According to TASK, a (11$\bar{2}$0)-oriented Y$_3$AsS$_2$ surface in No. 164 (9.8 Å thin film) has a work function of 2.1 eV.
According to PBEsol, a slab cut parallel to the (001) plane of Fe$_3$Co$_4$ (around 10 Å thick, {100} surface in the parent cubic setting, substitutional Pd on the outermost Co sites) has a work function of 5.0 eV.
According to PBEsol, a (010)-oriented BaPdIn surface in No. 12 (4.7 Å thin film) has a work function of 3.2 eV.
According to PBEsol, the (110) surface of Mn2CoAl in P4mm (4.0 Å film) (remark: doubtful) has a work function of 4.8 eV.
According to HSE06, a (110)-oriented TaMo surface in No. 47 (11.7 Å thin film) has a work function of 4.0 eV.
According to HSE06, the (100) surface of Ti2Al3 in I4/mmm (4.2 Å film) has a work function of 3.7 eV.
According to r2SCAN, a (001)-oriented K$_3$WS$_4$ surface in No. 217 (15.2 Å thin film) has a work function of 3.2 eV.
At the r2SCAN+SOC level, a (101)-oriented KRh$_2$P$_2$ surface in No. 139 (7.4 Å thin film) shows a work function of 4.5 eV.